Computed values

We ran r2SCAN+rVV10 on InNb$_{4}$Te$_{4}$Se$_{4}$ (R3m, rhombohedral) (remark: the magnetic order is undecided) and found that its net spin moment is 0.08 μB/atom.
When BaBiO$_{2}$Cl (Cmcm, orthorhombic) is calculated with r2SCAN, the net spin moment is 0.00 μB/atom.
When Li2Ba3H4OCl2 (I4/mmm) is calculated with r2SCAN, the net spin moment is 0.00 μB/atom.
When Sr$_{32}$Mg$_{16}$AlP$_{31}$ (Cm, monoclinic) is calculated with LAK (remark: the magnetic order is undecided), the net spin moment is 0.03 μB/atom.